Simulation summary

## Ca₂Rh intermetallic in Fm3̄m
DFT-HSE06 results
theoretical band gap: 0.00 eV